Calculated properties

1. Ba₂Li (#140), in the unit cell of Ba₂Zn: GGA-PBEsol (remark: without LO-TO splitting) highest-frequency Γ mode without LO–TO splitting 249 cm^-1
2. LaCrSi2 (Cmcm): r²SCAN (remark: not the ground state; without LO-TO splitting) highest-frequency Γ mode without LO–TO splitting 370 cm^-1
3. Sr₃Al₂As₃P (#5): r²SCAN (remark: without LO-TO splitting) highest-frequency Γ mode without LO–TO splitting 389 cm^-1
4. BaBiO₂I (#107): r²SCAN+D3(BJ) (remark: without LO-TO splitting) highest-frequency Γ mode without LO–TO splitting 404 cm^-1
5. ordered Si₀.₅Ge₀.₅O₂ (#88): rVV10 (remark: without LO-TO splitting) highest-frequency Γ mode without LO–TO splitting 833 cm^-1
6. ScIn5N6 (P-4m2): r²SCAN (remark: without LO-TO splitting) highest-frequency Γ mode without LO–TO splitting 629 cm^-1
7. Li₃Ga (#225), (110) biaxial strain, ε = -3.6%: HSEsol (remark: without LO-TO splitting) highest-frequency Γ mode without LO–TO splitting 443 cm^-1
8. SrPbCl₄ (#123), in the unit cell of BaPbCl₄: GGA-PBEsol (remark: without LO-TO splitting) highest-frequency Γ mode without LO–TO splitting 188 cm^-1
9. ordered W₀.₂₅Mo₀.₇₅Te₂ (#44), (010) biaxial strain, ε = +1.5%: rVV10 (remark: without LO-TO splitting) highest-frequency Γ mode without LO–TO splitting 268 cm^-1
10. full-Heusler YPd₂Sn: HSE (remark: doubtful: differences from other cells or methods may come from unequal k-meshes, smearings or other settings; without LO-TO splitting) highest-frequency Γ mode without LO–TO splitting 171 cm^-1
11. ordered Ga₀.₅Al₁.₅NAs (#8): r²SCAN (remark: without LO-TO splitting) highest-frequency Γ mode without LO–TO splitting 551 cm^-1
12. BaMgAsCl (P4/nmm): PET-MAD-S 1.6 (machine-learned potential) (remark: without LO-TO splitting) highest-frequency Γ mode without LO–TO splitting 293 cm^-1
13. MnPd₂Pb (#225), (001) biaxial strain, ε = +2.4%: PET-OMat-S (machine-learned potential) (remark: without LO-TO splitting) highest-frequency Γ mode without LO–TO splitting 154 cm^-1
14. In₂SnS (#122), (001) biaxial strain, ε = -0.75%: DFT-LDA (remark: without LO-TO splitting) highest-frequency Γ mode without LO–TO splitting 240 cm^-1
15. ordered Cd₀.₁₂₅Zn₀.₈₇₅S₀.₈₇₅Se₀.₁₂₅ (#156): r²SCAN (remark: without LO-TO splitting) highest-frequency Γ mode without LO–TO splitting 339 cm^-1
16. SrAg4Sb2 (R-3m): PET-OMat-S (machine-learned potential) (remark: without LO-TO splitting) highest-frequency Γ mode without LO–TO splitting 134 cm^-1
17. HfTaN (#156): r²SCAN (remark: without LO-TO splitting) highest-frequency Γ mode without LO–TO splitting 531 cm^-1
18. RuAl₂ (#139), uniaxial [001] strain of +0.75%: AM05+SOC (remark: without LO-TO splitting) highest-frequency Γ mode without LO–TO splitting 449 cm^-1
19. RhNiZn₂ (#123): GGA-PBEsol (remark: without LO-TO splitting) highest-frequency Γ mode without LO–TO splitting 280 cm^-1
20. Cu₂CdSiO₄ (#12): r²SCAN (remark: without LO-TO splitting) highest-frequency Γ mode without LO–TO splitting 775 cm^-1
21. TiTaAl₂ (#65): HSE (remark: without LO-TO splitting) highest-frequency Γ mode without LO–TO splitting 334 cm^-1
22. Ta₂TiC₃ (#139): GGA-PBEsol (remark: without LO-TO splitting) highest-frequency Γ mode without LO–TO splitting 717 cm^-1
23. Cd₂AlBiO₆ (#146): HSE (remark: without LO-TO splitting) highest-frequency Γ mode without LO–TO splitting 691 cm^-1
24. InAl5P4Sb2 (P3m1): PET-MAD-S 1.6 (machine-learned potential) (remark: without LO-TO splitting) highest-frequency Γ mode without LO–TO splitting 442 cm^-1
25. Rb4SSe (P4/mmm): GGA-PBEsol (remark: without LO-TO splitting) highest-frequency Γ mode without LO–TO splitting 157 cm^-1
26. V2Sn (I4/mmm): r²SCAN (remark: without LO-TO splitting) highest-frequency Γ mode without LO–TO splitting 266 cm^-1
27. Ca2CdO3 (P-3m1): GGA-PBEsol (remark: without LO-TO splitting) highest-frequency Γ mode without LO–TO splitting 490 cm^-1
28. Ca3Sb2S4Te2 (R-3m): rVV10 (remark: without LO-TO splitting) highest-frequency Γ mode without LO–TO splitting 300 cm^-1
29. AlLa₂Y (#119): PET-MAD-S 1.6 (machine-learned potential) (remark: without LO-TO splitting) highest-frequency Γ mode without LO–TO splitting 214 cm^-1
30. In₃Ga₄P₆As (#160), (0001) biaxial strain, ε = -3%: HSE (remark: without LO-TO splitting) highest-frequency Γ mode without LO–TO splitting 398 cm^-1
31. Ag₃SeF (#146): PBEsol+D3 (remark: doubtful: it relaxed to a cell whose proportions differ from the given one's by over 8%; without LO-TO splitting) highest-frequency Γ mode without LO–TO splitting 335 cm^-1
32. ordered Cs₂CaTe₁.₅S₀.₅ (#8), sheared by +4.5% between the [001] and [010] axes: GGA-PBEsol (remark: without LO-TO splitting) highest-frequency Γ mode without LO–TO splitting 278 cm^-1